Computed values

compound & space group & case & method & remark & result \\
\hline
Si3Ge (space group P-4m2) in which Al replaces 3.12% of the Ge atoms (3.8×10²⁰ cm⁻³) & - & long-range-ordered alloy, regularly spaced neutral dopants, constrained to the pristine r2SCAN cell, no SO coupling & TASK on r2SCAN geometries & not checked against measurements & Fermi level below the valence band edge 0.202 eV; Fermi level below the conduction band edge 0.925 eV \\
amorphous InGaZnO4 quenched at 270 K/ps & - & O atom (bonded to 2 In and 2 Zn; 3.19 Å from the defect) at interstitial H (charge -1; as a hydroxyl; nearest metals Zn at 2.5 Å, Ga at 2.8 Å, In at 2.9 Å, Zn at 3.0 Å and Ga at 3.1 Å) & HSE06 on r2SCAN geometries & such values missed their lab check; a learned potential made the glass; metals trap two of the electrons, and in HSE06 such forms are almost never as stable as charge +1; includes a lasting rearrangement of the glass & quadrupole coupling C_Q of ¹⁷O 1.82 MHz \\
3R-MoS2 & - & Co_i defect & r2SCAN+rVV10 with HSE06 band edges & a lower state may be missing; less sure for a partly filled d or f shell; a charge may not be stable & transition level above valence band (+1/0) 0.80 eV; transition level below conduction band (+1/0) 0.63 eV; transition level above valence band (0/-1) 0.83 eV; transition level below conduction band (0/-1) 0.59 eV \\
Ge & Fd-3m & intrinsic stacking fault on (111), with 10×10²⁰ free holes per cm³ & PBEsol on r2SCAN geometries & not checked against measurements & fault energy 65.6 mJ/m² \\
CH3NC(CH3)NC adsorbed on the Ir(111) surface & - & - & RPBE//rev-vdW-DF2 & the same calculation in rev-vdW-DF2 missed its lab check & formation energy (against CH4(g), NH3(g) and H2(g)) 5.77 eV \\
H2S on the clean bixbyite Y2O3(111) surface & - & coverage 0.52 per nm², reacted: split into SH (on Y) and H (on O), 1 S-H bond opened & ωB97M-V//r2SCAN+rVV10 & not checked against measurements; other products may be lower & reactive adsorption energy from the gas (negative if exothermic) -2.86 eV \\
sinoite (Si2N2O) & - & (H_i + B_Si) complex, charge -1, spin 1/2, about C1 symmetry, nucleus: Si with 1 O at 1.64 Å and 3 N at 1.71 to 1.74 Å, 2.82 Å from the atom with the most spin & r2SCAN on HSE06 geometries & this charge is never the stable one & net spin on the atom (in its Voronoi cell) -0.001 electrons \\
one Kr atom on free-standing monolayer h-BN with a triangular nine-atom hole (six B and three N) whose 9 rim atoms each carry one H & - & at the vdW adsorption minimum & r2SCAN+rVV10 & - & distance from the sheet's mid-plane 1.95 Å; lateral distance from the defect's centre 1.10 Å; Bader charge of Kr 0.00 e; shortest distance from the guest Kr to the sheet's H 2.98 Å; shortest distance from the guest Kr to the sheet's N 3.61 Å; largest displacement of an atom of the sheet 0.04 Å \\
interstitially incorporated O2 molecule in amorphous indium-gallium oxide (In:Ga molar ratio of 3:1) & - & at a site beside a void where it rests at charge 0 as a triplet O2 molecule, with O bonded to In at 2.64 Å, and O bonded to In at 2.51 Å, In at 2.51 Å & DD-PBE0 & a learned potential made the glass; not checked against measurements, and a related check on crystals missed; one site in one model; includes a lasting rearrangement of the glass & effective correlation energy U 1.04 eV \\
gas-phase reaction VEtCl3 → VCl3 + Et & - & - & a collision-limit estimate on ωB97M(2)//PBE0-D3(BJ) & not checked against measurements & log10 of an upper bound on the high-pressure rate constant in s⁻¹ (200 °C) -1.1; log10 of an upper bound on the high-pressure rate constant in s⁻¹ (300 °C) 2.5; log10 of an upper bound on the high-pressure rate constant in s⁻¹ (400 °C) 4.9 \\
otherwise H-covered Si(001)-2×1 & - & reaction SiH3Cl(g) → SiH3* + Cl* (dissociative adsorption) at neighbouring atoms of two dimers in one row (bare Si and bare Si), 2.36 nm² cell & transition-state theory on rev-vdW-DF2//r2SCAN+rVV10 & r2SCAN+rVV10 missed its lab check on barriers & log10 of the rate of crossing the barrier in s⁻¹ (from the gas at 1 Torr, per free site, 400 °C) 3.5; log10 of the rate of crossing the barrier in s⁻¹ (from the gas at 1 Torr, per free site, 600 °C) 3.2; log10 of the rate of crossing the barrier in s⁻¹ (from the gas at 1 Torr, per free site, 800 °C) 3.1; log10 of the rate of crossing the barrier in s⁻¹ (from the gas at 1 Torr, per free site, 1000 °C) 3.0; log10 of the rate constant of crossing the barrier in s⁻¹ (from the adsorbed state, 400 °C) 11.4; log10 of the rate constant of crossing the barrier in s⁻¹ (from the adsorbed state, 600 °C) 11.4 \\
Ruddlesden-Popper Sr2ZrO4 & - & (001) film at 0% biaxial strain, space group P42/ncm, the ideal Ruddlesden-Popper cell's axes a ≤ b & r2SCAN+rVV10 & this method missed its lab check; r2SCAN+rVV10 missed a lab check of how strain shifts anatase's soft mode & soft-mode frequency along a 144 cm-1; soft-mode frequency along b 144 cm-1; soft-mode frequency along c 177 cm-1; soft-mode share of the ionic permittivity along a 0.23; soft-mode share of the ionic permittivity along b 0.23; soft-mode share of the ionic permittivity along c 0.29 \\
RuSi & Pm-3m & unsupported (110) film with a thickness of 0.41 nm, made, 2 monolayers & RPBE on rescaled r2SCAN geometries & not checked against measurements & excess energy over the bulk crystal (0 K) 0.617 eV/atom; excess energy per nominal surface area (0 K) 1.61 J/m² \\
Y-doped rocksalt Al0.83Sc0.17N with 2.08% of the cation sites substituted & - & σ = 0, single SQS configuration, Al39Sc8YN48 & LDA & not checked against measurements & lattice constant a 4.121 Å \\
BH2Br adsorbed on the Mo(321) surface & - & - & optB88-vdW//rev-vdW-DF2 & the same calculation in rev-vdW-DF2 missed its lab check on binding energies; some starts fell apart, so it may be short-lived & harmonic free energy of adsorption at 10 Pa (200 °C) -1.54 eV; harmonic free energy of adsorption at 10 Pa (300 °C) -1.28 eV; harmonic free energy of adsorption at 10 Pa (400 °C) -1.02 eV \\
amorphous In-Zn oxide (In:Zn = 1:1) & - & Zn atom (bonded to 4 O at 1.87 to 2.19 Å), defect-free, quenched sample 1 & LAK on r2SCAN geometries & such values missed their lab check; a learned potential made the glass & quadrupole coupling C_Q of ⁶⁷Zn -34.1 MHz \\
the Ni adatom on Al-terminated CsCl-type NiAl(111) & - & ideal cut, lowest-energy termination & PBEsol + transition-state theory with r2SCAN vibrations & the same calculation in r2SCAN missed its lab check on pure metals' adatoms; this ideal face wouldn't be stable in equilibrium & log10 of the defect's own diffusion coefficient in cm²/s at 300 °C -15.3 \\
CFClCF⁺ + F + 2e⁻ channel in electron ionization of gaseous C2F3Cl & - & parent molecule: chlorotrifluoroethylene & PBE0-D3(BJ)//ωB97X-D3(BJ) & a ground state's spin is unsure & thermochemical threshold energy at 0 K 14.88 eV \\
Au & Fm-3m & in shear on (111) along [-1-12], other stresses relaxed & PBEsol & not checked against measurements; in r2SCAN an instability sets in before the peak & engineering shear strain at the peak stress 17.5 % \\
alpha-Al2O3 & - & Cr_Al defect & r2SCAN with HSE06 band edges & less sure for a partly filled d or f shell; a charge may not be stable; the host's gap may be too narrow; this method missed its lab check & transition level above valence band (-1/-2) 7.85 eV; transition level below conduction band (-1/-2) 0.26 eV \\
4H-SiC & P63mc & interstitial W, in the lowest form on its migration path & r2SCAN & a rival form or path lies close; not checked against measurements & lowest principal value of the elastic dipole (positive if it expands the crystal) (charge 0) 7.4 eV; middle principal value of the elastic dipole (positive if it expands the crystal) (charge 0) 29.3 eV; highest principal value of the elastic dipole (positive if it expands the crystal) (charge 0) 29.3 eV \\
a-SiO2 with an OH site density of 4.1 sites/nm² & - & reaction [C7H17NO2Si]H* + Ru(EtCp)2 → [C7H17NO2Si]Ru(EtCp)* + EtCpH (Ru(EtCp)2 = bis(ethylcyclopentadienyl)ruthenium) at a full inhibitor layer of (3-aminopropyl)triethoxysilane (bound by APTES + H* → SiC7H18NO2* + C2H6O; 1.4 per nm²), supercell area 1.45 nm², p_gas = 10 Pa & transition-state theory on rev-vdW-DF2//r2SCAN+rVV10 & not checked against measurements; an unconfirmed saddle; one patch of a glass that a learned potential made; the slab has a lower form; with estimated vibrations & log10 of the rate constant of the reaction from the adsorbed state in s⁻¹ (250 °C) -12.1 \\
non-crystalline In–Ga–Zn oxide with [In]:[Ga]:[Zn] = 2:1:2 & - & O atom (bonded to 2 In, 1 Ga and 1 Zn; 3.04 Å from the defect) at an O vacancy (charge 0; the missing O was bonded to 3 In and 1 Ga; nearest metals Ga at 1.6 Å, In at 1.9 Å, In at 2.4 Å, In at 2.4 Å and Ga at 3.5 Å) & r2SCAN & not checked against measurements; a learned potential made the glass; with the core hole its sign may differ & initial-state O 1s binding-energy shift (relative to its element's mean in the defect-free film) -0.07 eV; initial-state O 1s binding-energy shift (relative to the same atom without the defect) -0.02 eV \\
gas-phase reaction Si3H8 → SiH3SiSiH3 + H2 & - & - & CCSD(T)//PBE0-D3(BJ) & the same calculation in ωB97M-V missed its lab check on main-group barriers; the saddle lies below the separated products & activation enthalpy at 298 K (one step) 201.9 kJ/mol \\
Al(CH3CH(CH2)CH3)2F on Al/Co-terminated CoAl(110) & - & - & rev-vdW-DF2 & some starts fell apart, so it may be short-lived & shortest bond from adsorbate Al to surface Co 2.48 Å; shortest bond from adsorbate Al to surface Al 2.89 Å; shortest bond from adsorbate F to surface Al 1.88 Å; longest Al-C bond length within the adsorbate 2.01 Å; longest C-C bond length within the adsorbate 1.53 Å; C-H bond length within the adsorbate 1.16 Å \\
the reaction CoCp2* + H* → Co(Cp)* + CpH* on Co/Si-terminated CoSi(100) & - & - & rev-vdW-DF2 & this method missed its lab check; the path may rise further; only an estimate, as no saddle converged & activation barrier from the separately adsorbed reactants 1.71 eV \\
V_Si near the fully strained Si0.5Ge0.5/Si(001) heterointerface & - & d_int = 2.1 Å in Si0.5Ge0.5 (interface #1), 1NN shell: 2 Ge, 2 Si & HSE06 & one site in one model; a nearby site is lower; a lower state of another sort isn't counted; this method missed its lab check & transition level above valence band of Si0.5Ge0.5 (0/-1) 0.32 eV; transition level below conduction band of Si0.5Ge0.5 (0/-1) 0.42 eV; transition level above valence band of Si (0/-1) 0.83 eV; transition level below conduction band of Si (0/-1) 0.30 eV \\
reactant complex of the gas-phase reaction Hf(CH3O)3Cp + Si(NH2)4 → Hf(NHSi(NH2)3)(CH3O)2Cp + CH3OH & - & singlet; second reactant: a molecular model of an amino group; surface modeled: silicon nitride & ωB97M-V//ωB97X-D3(BJ) & not checked against measurements & enthalpy at 298 K relative to the separated reactants -59.2 kJ/mol \\
perovskite SrHfO3 with 1 Y substituting for Hf and 1 H interstitial per 8 formula units & - & lowest-energy configuration found, zero stress, space group P1, pseudocubic axes with a ≤ b ≤ c & PBEsol & not checked against measurements; includes local shifts around the defects & mean polar displacement of Hf along a 0.015 Å; mean polar displacement of Hf along b 0.007 Å; mean polar displacement of Hf along c 0.004 Å \\
anatase (TiO2) & - & Ag_Ti defect & DD-RSH-CAM & less sure for a partly filled d or f shell & transition level above valence band (-2/-3) 3.08 eV; transition level below conduction band (-2/-3) 1.58 eV \\
P6_3mc AlN & - & (0001) epitaxial film, biaxial strain of 0%, spatially uniform P reversal passing through hexagonal BN-like layers & LDA & the same calculation in r2SCAN+rVV10 missed its lab check; real films switch at far lower fields & intrinsic coercive field from the path's steepest slope (forward) 38.0 MV/cm; intrinsic coercive field from the path's steepest slope (backward) 38.2 MV/cm \\
gas-phase reaction BMe2(NEt2) → BMe(NEt2) + Me & - & - & a collision-limit estimate on PBE0-D3(BJ) & not checked against measurements & log10 of an upper bound on the high-pressure rate constant in s⁻¹ (200 °C) -26.8; log10 of an upper bound on the high-pressure rate constant in s⁻¹ (300 °C) -18.8; log10 of an upper bound on the high-pressure rate constant in s⁻¹ (400 °C) -13.2 \\